Compound  Symmetry  Case  Theory  Remark  Result
CuRhTi  I4mm, #107  (110) face, film thickness 8.9 Å  r2SCAN+SOC  -  E_vac − E_F 4.5 eV
SnAl2Te  I-42d, #122  -  hybrid DFT (HSE06)  -  average volume per atom 30 Å³ per atom
InK2CsF4  Cm, #8  -  DFT (r2SCAN)  -  formation energy from the elements -2.6 eV/atom
Mn4Co8Ga3Al  R-3m  Li substituting for Ga (site 2 of 2), 1 in 9  DFT (r2SCAN)  -  electronic density of states near the Fermi level (within about 0.4 eV) 0.840 states/eV per atom; spin polarisation near the Fermi level 2.26 %; total spin magnetic moment of the cell 52.99 μB; maximum site-projected spin moment 3.006 μB
TeSe2  -  tellurium-site bismuth in a sheet, on 1 of 12 sublattice sites  HSEsol  doubtful: the cells may differ in a second way, such as a distortion that only some of them made, so their differences needn't come from the stated change  calculated largest energy gap near the Fermi level 1.515 eV; calculated HOMO-LUMO gap 1.515 eV
Hf2Nb2TiC5  R3m  W substituting for Ti, 1 in 4  DFT (PBEsol)  -  electronic density of states near the Fermi level (within about 0.4 eV) 0.293 states/eV per atom
pilsenite (Bi4Te3)  R-3m  Au substituting for Bi (6-fold site), 1 in 16  r2SCAN0  doubtful  calculated HOMO-LUMO gap 0.000 eV
Sn2VTiS8  P2/m, #10  2D slab, number of layers: 2  HSE06+D3(BJ)  -  magnetization M 0.1 Bohr magnetons per atom
IrB  Pnma, #62  (010) face, film thickness 3.8 Å  DFT (PBEsol)  -  electronic density of states near the Fermi level (within about 0.4 eV) 0.393 states/eV per atom
AlNaFr2Cl6  Fm-3m, #225  -  DFT (PBEsol)  -  average volume per atom 27 Å³ per atom
GaB2P3  Cm, #8  neutral phosphorus vacancy (site 1 of 6), periodic cell with 24 atoms  DFT-LDA  doubtful: the moment doesn't fit the electron count, so bands are partly filled on this k-mesh  total spin magnetic moment of the cell 0.801 μB; maximum site-projected spin moment 0.195 μB
Ni5PtSe8  I-4m2, #119  -  DFT (r2SCAN)  -  unit cell dimension a 7.096 Å; unit cell dimension c 10.04 Å
FeCr2Se4  C2/m  (010) surface, 7.2 Å film  PBEsol+DMFT  -  largest screened d-shell local moment in the paramagnetic phase 3.464 μB; largest unscreened (instantaneous) d-shell local moment 3.686 μB
Ag3Mg4  R-3, #148  neutral magnesium vacancy (next to 7 Ag and 7 Mg), periodic cell with 28 atoms  DFT (PBEsol)  -  electronic density of states near the Fermi level (within about 0.4 eV) 0.318 states/eV per atom
Pd5PtLa8  I-4, #82  neutral palladium vacancy (site 1 of 2), periodic cell with 28 atoms  DFT (r2SCAN)  -  electronic density of states near the Fermi level (within about 0.4 eV) 0.962 states/eV per atom
InAgIrMg  F-43m, #216  silver-site platinum, on 1 of 8 sublattice sites  DFT (r2SCAN)  doubtful  energy of substitution -1.2 eV
Ba2SnBi2  P4/mbm  neutral H interstitial, 30-atom cell, from the pure elements  BEEF-vdW  doubtful: it includes the strain energy of another functional's geometry  formation energy E_f 0.3 eV
SnSi2Ge3  C2/m, #12  -  DFT (PBEsol)  -  lowest ω_opt(Γ) (< 0 if imaginary) 54.38 cm⁻¹
Cm3CdO4  R-3m  neutral Cm-on-Cd antisite, 32-atom cell  PBEsol+U  doubtful  electronic density of states near the Fermi level (within about 0.4 eV) 0.268 states/eV per atom; spin polarisation near the Fermi level -1.72 %
Mg3Sc4Ru  P4/mmm  (110) surface, 9.1 Å film  BEEF-vdW  doubtful: it includes the strain energy of another functional's geometry  specific surface energy 1.3 J/m2
Ta2AlC MAX phase  P63/mmc  (10-10) surface, 5.3 Å film  hybrid DFT (HSE06)  doubtful  E_vac − E_F 4.3 eV
tetragonal TiZn2O4  -  titanium-site vanadium, on 1 of 4 sublattice sites  SCAN+rVV10  doubtful: it includes the strain energy of another functional's geometry  energy of substitution 2.3 eV
NiCa2  Cmcm, #63  (001) face, film thickness 11.9 Å  DFT (PBEsol)  -  electronic density of states near the Fermi level (within about 0.2 eV) 0.772 states/eV per atom
Sn4PdNiRu2Ta4  I-4, #82  -  DFT (r2SCAN)  -  bulk modulus B 171 GPa
Nb3Au2  I4/mmm  Cr substituting for Nb (next to 5 Au and 9 Nb), 1 in 15  DFT (r2SCAN)  doubtful  energy of substitution 0.9 eV
AsSeCl  P3m1  sheet, 2 layers  PET-OMAD-S+D3(BJ) (machine-learned potential)  -  cleavage energy E_cl 0.5 J/m2
PtSi2  Pnnm, #58  -  DFT (r2SCAN)  -  electronic density of states near the Fermi level (within about 0.2 eV) 0.313 states/eV per atom
GaCuTe2  P3m1, #156  (11-20) face, film thickness 4.2 Å  hybrid DFT (HSE06)  doubtful: this k-mesh is coarse for a metal  electron affinity χ 3.2 eV
In2Sc3Se6  -  slab model of the (010) surface, ≈12-Å-thick layer with the outermost In substituted by Bi, indices in the ordered crystal's lattice basis  DFT (PBEsol)  -  electronic density of states near the Fermi level (within about 0.2 eV) 0.308 states/eV per atom
Bi2AsS2  C2/m, #12  -  hybrid DFT (HSE06)  -  calculated largest energy gap near the Fermi level 0.770 eV; calculated HOMO-LUMO gap 0.770 eV
NbZrSb  Pnma, #62  neutral antimony vacancy, 24 atoms per supercell, pure elements as reference  hybrid DFT (HSE06)  doubtful: it includes the strain energy of another functional's geometry  formation energy E_f 4.6 eV
IrNb  Pmma, #51  niobium-site magnesium (site 2 of 2), on 1 of 12 sublattice sites  AM05  -  electronic density of states near the Fermi level (within about 0.4 eV) 0.741 states/eV per atom